Computed values

Crystal, Case, Functional, Remark, Result
Al vacancy close to the SiO2/Al0.25Ga0.75N interface for the two polar orientations of Al0.25Ga0.75N, "5.9 Å into the Al0.25Ga0.75N from interface 1, the metal face, (0001), of Al0.25Ga0.75N against SiO2, site bonded to 4 N", TASK, one site in one model; a metastable level in HSE06; the defect moves or rebonds away from this site; not converged with the cell's size; a broken-symmetry spin state; the same calculation in HSE06 missed its lab check, "trap energy E_T − E_V for the +2/+1 transition, with respect to the Al0.25Ga0.75N valence band 0.04 eV"
near-interfacial nitrogen vacancy in the Al2O3/Al0.25Ga0.75N(0001) system, "1.5 Å from the Al2O3/Ga-face Al0.25Ga0.75N(0001) interface (interface 1), on the Al0.25Ga0.75N side", HISS, one site in one model; one charge is only metastable; the same calculation in HSE06 missed its lab check, "trap energy E_T − E_V for the -1/-2 transition, with respect to the Al0.25Ga0.75N valence band 4.89 eV; trap energy E_T − E_V for the -2/-3 transition, with respect to the Al0.25Ga0.75N valence band 4.89 eV"
"N dangling bond backed by two Si in which O replaces the N, close to the interface of Si3N4 and the polar faces of Al0.25Ga0.75N", "1.8 Å deep in a-Si3N4 on N-face Al0.25Ga0.75N (000-1), interface 2", r²SCAN, one site in one model; one charge is only metastable; a nearby site is lower; a lower state of another sort isn't counted; the same calculation in HSE06 missed its lab check, "trap energy E_T − E_V for the 0/-1 transition, with respect to the Al0.25Ga0.75N valence band 4.43 eV"